First-principles data

crystal; case; method; remark; switching barrier [meV per formula unit]; energy of the reversed state relative to the start, with the dopants left in place [meV per formula unit]; spontaneous polarization (half the charge switched along c) [μC/cm²]
polar orthorhombic (Pca21) HfO2 with Mg on 3.12% of the cation sites and compensating vacancies on 1.56% of the O sites; (111) film at -2% biaxial strain, one quasi-random Hf31MgO63 cell, uniform polarization reversal through the tetragonal structure; LDA; not checked against measurements; 54.9; 11.9; 55.7